[RPBE] W₂VN₃ (R32), R32-type order, 67% pairs of dissimilar atoms: calculated bandgap energy = 0.00 eV
[DFT (PBEsol)] AlGaIn₄Sb₆ (Cm), +3% uniaxial deformation along [100]: strain energy = 4.179 meV atom⁻¹, stress along the uniaxial loading direction (positive for tension) = 1.420 GPa
[SevenNet-0 (machine-learned potential)] MoSeTe (Pm) (remark: doubtful: it includes the strain energy of another functional's geometry): ΔH_f = -0.52 eV per atom
[TPSS] TiSnPb₂O₆ (Pmm2): conduction-band effective mass = 0.76 mₑ
[LDA (VWN)] PtSeTe (P3m1): near-Fermi-level density of states (DOS, window half-width ≈ 0.2 eV) = 0.337 states/eV per atom, mean carrier speed at the Fermi energy = 5.434 10⁵ m/s
[PBE0@PBE] YCl3, sheet: electron affinity = 2.22 eV
[HSE06@PBE] SnGe₃Se₂Te₂ (Pm), -0.5% biaxial strain parallel to (001): calculated bandgap energy = 0.57 eV
[DFT (PBE)] Ge2InGaTe5 (P3m1): near-Fermi-level density of states (DOS, window half-width ≈ 0.2 eV) = 0.331 states/eV per atom
[DFT (PBEsol)] In2TeSe, sheet, +2% uniaxial strain in its plane, at right angles to a shortest lattice vector (remark: doubtful): IP = 5.32 eV
[HSEsol] InSbSeTe₂, isolated sheet: calculated bandgap energy = 1.10 eV
[DFT (PBE)] FeLi₃N₂ (Ibam), shear strain of +3.6% between the [001] and [100] directions: near-Fermi-level density of states (DOS, window half-width ≈ 0.4 eV) = 0.355 states/eV per atom, spin polarization near E_F = -40.14 %, highest spin magnetic moment among all atomic sites = 0.803 Bohr magnetons, strain energy = 1.916 meV atom⁻¹, shear component of the stress tensor = 1.929 GPa
[PBE+U] Mn₃SrO₆ (C2/m): highest spin magnetic moment among all atomic sites = 3.810 Bohr magnetons
[vdW-DF2] 2H-GaCuO₂ (P6₃/mmc): shear modulus (VRH average) = 47.09 GPa, VRH-averaged elastic modulus E = 124.7 GPa, elastic tensor component C11 = 176.8 GPa, elastic tensor component C12 = 64.65 GPa, elastic tensor component C13 = 67.18 GPa
[DFT-LDA] A15 Cr₃Si: near-Fermi-level density of states (DOS, window half-width ≈ 0.2 eV) = 0.714 states/eV per atom
[revPBE] Nb₃W (P4/mmm), -0.8% biaxial strain parallel to (100): cell volume per atom = 17.7 Å^3/atom
[DFT-LDA] SnSb7 (R3m), -0.5% uniaxial strain along [11-20]: near-Fermi-level density of states (DOS, window half-width ≈ 0.2 eV) = 0.317 states/eV per atom, strain energy = 0.115 meV atom⁻¹, stress along the uniaxial loading direction (positive for tension) = -0.296 GPa